## single molecule of H2(H3C)Si-OH
r2SCAN-D4 (Psi4) results
reaction energy with an F atom: -1.264 eV